Computed values

compound & space group & case & method & remark & isotropic hyperfine coupling constant of ¹⁷⁷Hf [MHz] & ¹⁷⁷Hf dipolar HFC A$_{dip}$ (A∥ = A$_{iso}$ + 2A_dip) [MHz] \\
\hline
monoclinic hafnium oxide & No. 14 & niobium on the hafnium site paired with fluorine on the oxygen site, charge 0, spin 1, on the O site with 3 Hf at a mean 2.08 Å, about C1 symmetry, nucleus: Hf with 7 O at 2.05 to 2.26 Å, 3.35 Å from the atom with the most spin & r2SCAN on HSE06 geometries & hardly checked against measurements for such a metal; the isotropic part lacks core polarization & 7.29 & -0.20 \\
ordered Hf$_{0.5}$Zr$_{0.5}$O$_2$ & No. 7 & nitrogen on the oxygen site paired with aluminum on the zirconium site, polar orthorhombic phase, Hf and Zr in alternate (001) planes, charge +1, spin 1/2, on the O site with 1 Hf and 2 Zr at a mean 2.11 Å, about C1 symmetry, nucleus: Hf with 7 O at 2.05 to 2.27 Å, 3.06 Å from the atom with the most spin & r2SCAN on HSE06 geometries & the isotropic part lacks core polarization & 29.3 & 2.21 \\